Al2Ca3Ga4 (C2/m), (010) surface plane, d_slab = 8.8 Å
functional: r2SCAN
DOS within ~0.2 eV of EF: 0.554 states/eV per atom

BaF6Si (Fm-3m), (110) surface plane, d_slab = 9.0 Å
functional: r2SCAN
electron affinity χ: 1.82 eV

Ag5Cu3Ti (Imm2)
functional: HSE06
remark: doubtful: it includes the strain energy of another functional's geometry
mixing enthalpy with respect to I4/mmm TiCu8 and I4/mmm TiAg8: 55.52 meV/atom

SiTiZr (P31m)
functional: HSE12s
DOS within ~0.4 eV of EF: 0.502 states/eV per atom

HfPTe (Immm), (010) surface plane, d_slab = 11.1 Å
functional: LDA
DOS within ~0.2 eV of EF: 0.095 states/eV per atom

Mo9W2 (C2/m)
functional: LDA
DOS within ~0.4 eV of EF: 0.640 states/eV per atom

CoMoRhRu (Pm), neutral Co-on-Mo antisite defect (site 1 of 2), 32-atom supercell, referenced to the pure elements
functional: vdW-DF2
remark: doubtful: it includes the strain energy of another functional's geometry
E_form: 0.63 eV

L12 AuCu3 (Pm-3m), Ag substituting for Au, 1 in 8
functional: PBEsol
substitutional energy: 0.48 eV

CoPdNi2 (P4/mmm), (110) surface, 9.1 Å film
functional: HSE06
remark: doubtful: the run may have ended in a false, metastable or unconverged electronic or spin state
DOS within ~0.2 eV of EF: 0.158 states/eV per atom
spin polarisation near the Fermi level: -4.87 %
largest local magnetic moment (spin contribution): 2.267 μB

ordered Zr0.5Ti0.5Pd7 (P4/mmm), neutral vacancy on the Pd sublattice (site 3 of 5), 32-atom supercell, referenced to the pure elements
functional: r²SCAN+SOC
remark: doubtful: it includes the strain energy of another functional's geometry
E_form: 1.66 eV

Al2Ga5N7 (R3m), In at the Ga position (site 1 of 5), In doping level: 5%
functional: PBEsol+D3
calculated widest DOS gap near the Fermi level EF: 2.107 eV
calculated energy gap between occupied and unoccupied states: 2.107 eV

Ag4BaMg2Zn (R-3m), (11-20) surface plane, d_slab = 9.2 Å
functional: r2SCAN
mean distance to the closest neighbouring atom: 2.791 angstrom
geometric slab thickness excluding atomic radii: 7.433 angstrom
shortest interatomic contact: 2.565 angstrom

Ti2ZrMoC4 (R3m), neutral Mo-on-Zr antisite, 32-atom cell, from the pure elements
functional: MACE-MPA-0 (machine-learned potential)
E_form: 1.58 eV

CSc4Se3 (Cmmm)
functional: PBEsol
DOS within ~0.4 eV of EF: 0.354 states/eV per atom
Voigt–Reuss–Hill shear modulus: 67.67 GPa
isotropic Young's modulus in the Voigt–Reuss–Hill (VRH) scheme: 166.2 GPa
Hill-averaged Poisson ratio: 0.228
polycrystalline longitudinal elastic wave velocity vl: 6.206 km/s
polycrystalline transverse sound velocity: 3.683 km/s

Mg2SeTe (P4/mmm), (110) surface, 17.1 Å film
functional: r2SCAN
specific surface energy: 0.23 J m⁻²

PtPdIn (C2/m), (010) surface, 8.2 Å film
functional: HSE06
remark: doubtful: it includes the strain energy of another functional's geometry
specific surface energy: 1.43 J m⁻²